formula & symmetry & system & functional & remark & result & measured \\
\hline
rhombohedral ZnGaInO4 & R3m & +0.5% biaxial strain in the (10-10) plane & r2SCAN meta-GGA & - & lattice constant c 25.94 Å; density 6.322 g cm⁻³; average nearest-neighbor distance 1.988 Å; shortest In–X distance (X in the first shell) 2.188 Å; longest In bond length in the first coordination shell 2.202 Å; out-of-plane strain normal to (10-10) -0.535 % & ZnGaInO4 (R-3m): density 6.1 g/cm³ (single crystal, epitaxial film, X-ray reflectivity) \\
yuanjiangite (SnAu) & - & +0.5% uniaxial strain along [11-20] & r2SCAN meta-GGA & doubtful: the k-mesh, or the interpolation on it, may be too coarse & lattice constant c 5.594 Å; density 11.39 g cm⁻³; shortest Au–X distance (X in the first shell) 2.797 Å; longest Au bond length in the first coordination shell 2.880 Å; strain averaged over the two transverse directions -0.228 % & unstrained SnAu (δ, NiAs type, P63/mmc): density 11.74 g/cm³; unstrained SnAu (δ, P63/mmc): a = 4.323, c = 5.517 Å \\
rhombohedral ordered Ga0.5Al0.5O & R-3m & -2.4% uniaxial strain along [1-100] & r2SCAN meta-GGA & - & lattice constant c 18.22 Å; density 5.276 g cm⁻³; average nearest-neighbor distance 1.910 Å; shortest Al–X distance (X in the first shell) 1.864 Å; longest Al bond length in the first coordination shell 1.891 Å; strain averaged over the two transverse directions 0.389 % & - \\
NaZnSeH & R-3m & -1.5% biaxial strain in the (11-20) plane & r2SCAN meta-GGA & - & lattice constant c 31.82 Å; density 3.911 g cm⁻³; average nearest-neighbor distance 2.087 Å; shortest Se–X distance (X in the first shell) 2.466 Å; longest Se bond length in the first coordination shell 2.480 Å; out-of-plane strain normal to (11-20) 0.898 % & - \\